According to rev-vdW-DF2, the reaction MoHCp(CO)3* → MoHCp(CO)2* + CO* on Mo(110) precovered with 11.4 O per nm² (supercell area of 1.75 nm²) (remark: this method missed its lab check on clean surfaces' barriers; the layer has a lower arrangement that the search missed) has an apparent activation energy relative to the gas-phase reactant of -2.43 eV and a TS energy shift, covered minus clean surface, gas-referenced of 3.02 eV.
At the r2SCAN+rVV10//rev-vdW-DF2 level, the loss of one H atom from adsorbed CH₃CH₂OH to the Ir(111) surface, leaving CH₃CHOH* and H*, at a CH₂CHCH₂ precoverage of 2.9 per nm² (supercell area of 1.03 nm²) (remark: the same calculation in rev-vdW-DF2 missed its lab check on clean surfaces' barriers; any barrier to entering the layer is left out) shows an apparent activation energy relative to the gas-phase reactant of 0.18 eV.